Simulation summary

Task: estimate the r2SCAN result for Pb segregated at the Σ5 (310)[001] symmetric tilt grain boundary in fcc Cu (substituting for Cu 1.1 Å from the boundary plane, one solute atom per 0.81 nm²) (remark: this method missed its lab check).
Answer: energy change on moving the solute from a substitutional site in bulk Cu to the segregation site -0.71 eV